Relaxed structures from a DFT study of these cases:
- the reaction Si(CF3COO)2* + CF3COOH(g) → Si(CF3COO)3* + H* (on O) at a top Si atom (originally bonded to 4 O) on amorphous SiO2 with 1.4 free OH per nm²
- a top Si atom (originally bonded to 4 O) carrying 2 CF3COO (the surface has 2 H on its O atoms) on amorphous SiO2 with 1.4 free OH per nm²
- a top Si atom (originally bonded to 4 O) carrying 3 CF3COO (the surface has 3 H on its O atoms) on amorphous SiO2 with 1.4 free OH per nm²

They can include metastable forms and reference structures, such as a clean host or a free molecule. Learned potentials proposed many of the starting structures, and made any amorphous part.

A slab (C6F9H11O64Si29), relaxed in r2SCAN+rVV10 with the first 34 atoms held:
119
Lattice="12.0481 0 0 -0.1842 12.0409 0 0 0 30" pbc="T T F"
H 6.495 8.504 6
H 1.397 2.37 6.221
H 5.891 4.253 6.189
H 11.44 11.547 6.235
O 0.269 11.591 6.618
O 0.771 2.226 6.933
O 8.161 3.645 7.092
H 10.633 4.226 7.212
Si 6.606 3.958 7.436
Si 6.571 8.685 7.449
Si 0.771 0.764 7.654
O 7.192 10.182 7.744
H 2.94 4.14 7.884
Si 9.444 3.98 8.027
O 5.941 2.668 8.148
O 7.549 7.546 8.092
O 5.076 8.57 8.086
O 2.237 0.405 8.21
O 6.488 5.182 8.481
O 9.145 0.083 8.704
O 11.695 0.874 8.784
O 9.067 5.368 8.81
O 3.884 10.753 8.875
O 9.703 2.679 8.951
Si 7.654 6.183 8.968
Si 7.948 10.878 9.001
Si 3.326 0.06 9.346
Si 10.2 1.178 9.301
Si 4.285 9.267 9.312
O 8.806 9.659 9.647
O 2.968 8.441 9.835
O 6.863 11.426 10.101
O 5.329 9.28 10.562
O 2.308 11.819 10.685
Si 3.034 4.28 9.371
O 4.466 1.141 9.639
Si 5.363 2.463 9.622
O 3.055 5.871 9.561
O 4.415 3.699 10.023
O 1.813 3.607 10.211
O 6.698 2.345 10.525
O 7.353 6.397 10.55
Si 2.878 7.046 10.628
O 10.351 1.058 10.884
Si 9.121 9.447 11.259
O 1.449 6.92 11.353
O 9.083 3.196 11.629
O 11.757 3.165 11.698
Si 1.314 3.338 11.743
O 4.138 7.087 11.653
O 10.572 10.02 11.677
Si 7.05 11.532 11.699
Si 7.663 2.463 11.783
O 8.982 7.922 11.8
Si 10.437 2.3 11.941
Si 5.029 8.42 11.938
Si 7.651 6.992 12.027
Si 1.987 0.297 12.149
O 7.999 10.299 12.072
O 8.105 0.864 12.185
O 1.989 1.934 12.245
O 6.457 7.978 12.508
O 0.297 11.813 12.466
O 5.727 11.76 12.591
O 1.634 4.669 12.656
Si 0.95 6.176 12.71
O 11.413 5.962 12.783
O 4.179 9.37 12.905
O 6.804 3.034 12.987
Si 11.226 10.761 12.98
O 7.758 5.871 13.204
O 2.812 11.689 13.24
H 10.873 6.554 13.339
O 10.32 1.619 13.368
O -0.028 9.585 13.809
Si 9.088 0.598 13.936
O 1.413 7.24 13.892
Si 3.565 10.434 13.94
O 9.994 11.336 13.895
Si 5.97 11.973 14.247
H 9.999 8.448 14.392
O 7.562 11.639 14.389
O 5.496 6.143 14.508
Si 1.119 8.701 14.529
Si 7.035 2.625 14.556
Si 7.018 5.614 14.663
O 10.17 7.54 14.663
O 5.903 1.458 14.794
O 8.456 1.904 14.784
O 2.446 9.586 14.773
O 4.796 11.016 14.849
F 0.192 3.307 14.878
H 4.836 5.772 15.096
O 6.961 4.077 15.249
O 10.111 5.401 15.776
O 7.839 6.468 15.764
Si 9.329 7.029 15.997
C 11.674 3.616 16.064
C 11.322 5.123 16.056
O 0.507 8.345 16.058
F 10.615 2.847 16.245
H 0.314 7.321 16.211
O 0.198 5.896 16.319
O 8.715 8.731 16.317
H 11.725 8.918 16.374
C 9.438 9.699 16.722
O 10.666 9.805 16.732
F 9.3 0.008 16.868
F 0.518 3.36 17.02
F 7.351 10.813 17.146
C 8.662 10.881 17.35
O 9.935 7.138 17.572
C 10.266 6.273 18.527
O 9.981 5.117 18.603
F 8.884 10.866 18.67
F 0.157 7.545 19.002
C 11.115 7.014 19.586
F 10.412 8.014 20.132
F 11.508 6.19 20.545

A slab (C6F9H11O64Si29), relaxed in r2SCAN+rVV10 with the first 34 atoms held:
119
Lattice="12.0481 0 0 -0.1842 12.0409 0 0 0 30" pbc="T T F"
H 6.495 8.504 6
H 1.397 2.37 6.221
H 5.891 4.253 6.189
H 11.44 11.547 6.235
O 0.269 11.591 6.618
O 0.771 2.226 6.933
O 8.161 3.645 7.092
H 10.633 4.226 7.212
Si 6.606 3.958 7.436
Si 6.571 8.685 7.449
Si 0.771 0.764 7.654
O 7.192 10.182 7.744
H 2.94 4.14 7.884
Si 9.444 3.98 8.027
O 5.941 2.668 8.148
O 7.549 7.546 8.092
O 5.076 8.57 8.086
O 2.237 0.405 8.21
O 6.488 5.182 8.481
O 9.145 0.083 8.704
O 11.695 0.874 8.784
O 9.067 5.368 8.81
O 3.884 10.753 8.875
O 9.703 2.679 8.951
Si 7.654 6.183 8.968
Si 7.948 10.878 9.001
Si 3.326 0.06 9.346
Si 10.2 1.178 9.301
Si 4.285 9.267 9.312
O 8.806 9.659 9.647
O 2.968 8.441 9.835
O 6.863 11.426 10.101
O 5.329 9.28 10.562
O 2.308 11.819 10.685
Si 3.034 4.272 9.373
O 4.471 1.136 9.637
Si 5.367 2.456 9.622
O 3.061 5.863 9.566
O 4.413 3.687 10.028
O 1.803 3.597 10.204
O 6.716 2.331 10.506
O 7.355 6.376 10.551
Si 2.872 7.047 10.621
O 10.373 1.075 10.887
O 1.427 6.925 11.316
Si 9.11 9.449 11.262
O 9.087 3.203 11.632
O 11.732 3.238 11.722
Si 1.313 3.341 11.743
O 4.113 7.094 11.667
O 10.554 10.035 11.658
Si 7.044 11.53 11.702
Si 7.666 2.458 11.774
O 8.976 7.921 11.769
Si 10.443 2.304 11.948
Si 5.029 8.417 11.941
Si 7.67 6.981 12.025
Si 1.96 0.281 12.147
O 7.97 10.284 12.076
O 8.124 0.861 12.185
O 1.947 1.923 12.237
H 10.961 5.338 12.419
O 0.271 11.801 12.446
O 6.434 7.907 12.515
O 1.658 4.684 12.626
O 5.722 11.792 12.585
Si 0.971 6.189 12.688
O 11.417 6.064 12.855
O 4.203 9.379 12.915
O 6.79 3.025 12.959
Si 11.201 10.743 12.98
O 7.891 5.844 13.164
O 2.788 11.677 13.235
O 10.321 1.661 13.392
O -0.045 9.58 13.797
Si 9.065 0.613 13.927
O 1.407 7.229 13.87
Si 3.539 10.423 13.945
O 9.967 11.368 13.857
Si 5.94 12.002 14.245
O 7.534 11.679 14.408
Si 7.005 2.653 14.539
Si 1.07 8.68 14.553
O 5.874 1.491 14.783
O 8.443 1.945 14.776
Si 7.667 5.567 14.767
O 2.423 9.563 14.762
O 4.767 11.043 14.843
O 0.142 3.624 14.853
F 0.751 1.029 15.151
O 6.933 4.139 15.171
O 6.789 6.794 15.321
H 11.9 5.281 15.372
O 9.153 5.483 15.437
C 11.67 3.028 15.768
O 0.445 8.227 15.998
C 0.004 1.571 16.109
H 11.739 6.736 16.093
O 11.539 5.759 16.154
F 10.964 0.81 16.286
H 6.659 6.795 16.277
H 11.874 8.813 16.448
O 10.793 3.478 16.623
Si 9.962 4.964 16.735
F 0.706 1.564 17.248
O 8.696 4.023 17.499
O 10.203 7.982 17.469
F 6.553 2.407 17.612
C 7.575 4.537 17.911
O 7.244 5.701 17.889
O 10.143 5.842 18.174
C 10.203 7.146 18.334
C 6.639 3.44 18.469
F 5.415 3.913 18.674
F 7.119 2.974 19.629
C 10.27 7.497 19.837
F 10.344 8.812 20.007
F 11.351 6.932 20.39
F 9.184 7.04 20.469

A slab (C6F9H11O64Si29), relaxed in r2SCAN+rVV10 with the first 34 atoms held:
119
Lattice="12.0481 0 0 -0.1842 12.0409 0 0 0 30" pbc="T T F"
H 6.495 8.504 6
H 1.397 2.37 6.221
H 5.891 4.253 6.189
H 11.44 11.547 6.235
O 0.269 11.591 6.618
O 0.771 2.226 6.933
O 8.161 3.645 7.092
H 10.633 4.226 7.212
Si 6.606 3.958 7.436
Si 6.571 8.685 7.449
Si 0.771 0.764 7.654
O 7.192 10.182 7.744
H 2.94 4.14 7.884
Si 9.444 3.98 8.027
O 5.941 2.668 8.148
O 7.549 7.546 8.092
O 5.076 8.57 8.086
O 2.237 0.405 8.21
O 6.488 5.182 8.481
O 9.145 0.083 8.704
O 11.695 0.874 8.784
O 9.067 5.368 8.81
O 3.884 10.753 8.875
O 9.703 2.679 8.951
Si 7.654 6.183 8.968
Si 7.948 10.878 9.001
Si 3.326 0.06 9.346
Si 10.2 1.178 9.301
Si 4.285 9.267 9.312
O 8.806 9.659 9.647
O 2.968 8.441 9.835
O 6.863 11.426 10.101
O 5.329 9.28 10.562
O 2.308 11.819 10.685
Si 3.027 4.271 9.374
O 4.47 1.138 9.637
Si 5.365 2.46 9.623
O 3.044 5.863 9.573
O 4.409 3.691 10.025
O 1.799 3.595 10.207
O 6.709 2.346 10.516
O 7.342 6.387 10.544
Si 2.867 7.05 10.625
O 10.384 1.076 10.884
O 1.425 6.931 11.338
Si 9.113 9.446 11.265
O 9.09 3.201 11.634
Si 1.312 3.34 11.748
O 11.729 3.253 11.718
O 4.108 7.098 11.671
O 10.559 10.02 11.682
Si 7.05 11.532 11.701
Si 7.669 2.454 11.78
O 8.972 7.916 11.771
Si 10.447 2.305 11.946
Si 5.027 8.421 11.943
Si 7.658 6.981 12.02
O 7.975 10.284 12.076
Si 1.967 0.28 12.15
O 8.127 0.859 12.172
O 1.941 1.92 12.235
O 6.431 7.913 12.518
O 0.288 11.779 12.464
O 1.69 4.684 12.625
H 11.028 5.286 12.562
O 5.733 11.79 12.593
Si 1.029 6.192 12.725
O 4.199 9.383 12.915
O 6.808 3.01 12.981
O 11.47 6.041 12.968
Si 11.216 10.727 13.002
O 7.86 5.822 13.135
O 2.816 11.696 13.232
O 10.324 1.634 13.375
O -0.028 9.563 13.823
Si 9.09 0.601 13.943
O 1.449 7.254 13.892
Si 3.563 10.445 13.946
O 9.99 11.353 13.89
Si 5.964 11.999 14.252
O 7.556 11.67 14.406
Si 7.031 2.641 14.561
O 0.027 3.482 14.598
Si 1.116 8.702 14.582
Si 7.692 5.534 14.744
H 11.449 5.837 14.744
O 5.9 1.48 14.808
O 8.47 1.932 14.794
O 2.449 9.605 14.782
O 4.793 11.04 14.85
F 0.936 1.047 15.21
O 6.943 4.127 15.19
O 9.208 5.39 15.309
O 6.882 6.787 15.34
C 11.759 3.034 15.665
O 11.558 5.842 15.724
H 11.849 6.749 16.004
O 0.539 8.24 16.046
C 0.163 1.63 16.128
F 11.139 0.841 16.328
H 6.797 6.789 16.303
O 10.999 3.576 16.588
Si 10.128 5.028 16.595
H 0.225 8.891 16.679
F 0.845 1.699 17.273
O 8.931 4.161 17.524
F 6.812 2.483 17.7
O 10.437 6.216 17.737
C 7.799 4.634 17.948
O 7.415 5.781 17.899
F 9.07 8.497 18.524
C 6.929 3.513 18.563
F 5.71 3.957 18.844
F 11.207 8.52 18.905
C 10.1 6.416 19.012
C 10.036 7.941 19.265
F 7.489 3.05 19.683
O 9.907 5.601 19.856
F 9.814 8.21 20.539

A slab (C6F9H11O64Si29), relaxed in r2SCAN+rVV10 with the first 34 atoms held:
119
Lattice="12.0481 0 0 -0.1842 12.0409 0 0 0 30" pbc="T T F"
H 6.495 8.504 6
H 1.397 2.37 6.221
H 5.891 4.253 6.189
H 11.44 11.547 6.235
O 0.269 11.591 6.618
O 0.771 2.226 6.933
O 8.161 3.645 7.092
H 10.633 4.226 7.212
Si 6.606 3.958 7.436
Si 6.571 8.685 7.449
Si 0.771 0.764 7.654
O 7.192 10.182 7.744
H 2.94 4.14 7.884
Si 9.444 3.98 8.027
O 5.941 2.668 8.148
O 7.549 7.546 8.092
O 5.076 8.57 8.086
O 2.237 0.405 8.21
O 6.488 5.182 8.481
O 9.145 0.083 8.704
O 11.695 0.874 8.784
O 9.067 5.368 8.81
O 3.884 10.753 8.875
O 9.703 2.679 8.951
Si 7.654 6.183 8.968
Si 7.948 10.878 9.001
Si 3.326 0.06 9.346
Si 10.2 1.178 9.301
Si 4.285 9.267 9.312
O 8.806 9.659 9.647
O 2.968 8.441 9.835
O 6.863 11.426 10.101
O 5.329 9.28 10.562
O 2.308 11.819 10.685
Si 3.023 4.272 9.376
O 4.468 1.14 9.638
Si 5.364 2.462 9.623
O 3.027 5.863 9.584
O 4.408 3.694 10.024
O 1.798 3.59 10.208
O 6.709 2.344 10.513
O 7.342 6.389 10.543
Si 2.861 7.054 10.633
O 10.385 1.079 10.884
Si 9.114 9.444 11.264
O 1.423 6.946 11.36
O 9.087 3.201 11.635
Si 1.308 3.343 11.75
O 11.727 3.258 11.72
O 4.107 7.1 11.673
O 10.562 10.018 11.677
Si 7.052 11.531 11.701
Si 7.667 2.453 11.778
O 8.975 7.914 11.77
Si 10.445 2.308 11.946
Si 5.032 8.419 11.942
Si 7.663 6.975 12.02
Si 1.969 0.284 12.149
O 7.976 10.283 12.075
O 8.128 0.858 12.171
O 1.939 1.924 12.238
O 6.433 7.906 12.519
O 0.292 11.777 12.458
O 1.686 4.69 12.624
H 11.018 5.29 12.641
O 5.736 11.789 12.596
Si 1.027 6.195 12.742
O 4.207 9.386 12.913
O 6.798 3.007 12.975
O 11.47 6.059 13.008
Si 11.216 10.73 12.994
O 7.874 5.811 13.126
O 2.822 11.704 13.229
O 10.327 1.634 13.374
O -0.023 9.566 13.816
Si 9.092 0.604 13.942
O 1.457 7.255 13.914
Si 3.575 10.454 13.938
O 9.991 11.352 13.882
Si 5.971 12.001 14.253
O 7.561 11.669 14.409
Si 7.026 2.644 14.555
O 0 3.564 14.607
Si 1.13 8.717 14.571
Si 7.731 5.511 14.738
O 5.9 1.48 14.811
O 8.465 1.934 14.784
H 11.403 5.906 14.797
O 2.459 9.617 14.777
O 4.799 11.042 14.851
F 0.744 1.049 15.152
O 6.933 4.126 15.186
O 9.238 5.285 15.279
O 6.971 6.788 15.35
C 11.648 3.087 15.637
O 11.534 5.947 15.777
H 11.889 6.853 16.004
C -0.003 1.656 16.075
O 0.552 8.293 16.057
F 10.952 0.898 16.288
H 6.874 6.768 16.314
O 10.88 3.618 16.545
Si 10.131 5.157 16.649
H 0.2 8.986 16.623
F 0.694 1.692 17.216
O 9.727 6.939 17.349
F 7.023 2.453 17.743
O 8.957 4.424 17.704
O 7.125 5.74 17.907
C 7.728 4.703 18.029
O 11.145 5.602 18.241
C 10.552 6.71 18.271
C 7.052 3.452 18.646
F 11.338 8.861 18.751
F 5.805 3.713 19.017
C 10.827 7.763 19.348
F 7.734 3.019 19.713
F 9.697 8.105 19.956
F 11.698 7.326 20.242
